DFT results

When the 48 In atoms in indium gallium oxide (amorphous, 2 In per 1 Ga) (melt-quench model no. 7, without defects) is calculated with r2SCAN (remark: not checked against measurements; a learned potential made the glass), the mean In 1s core-level binding-energy shift in the initial-state approximation for the 13 sites bonded to 5 O, with respect to the mean of all In sites is 0.01 eV and the mean In 1s core-level binding-energy shift in the initial-state approximation for the 32 sites bonded to 6 O, with respect to the mean of all In sites is -0.01 eV.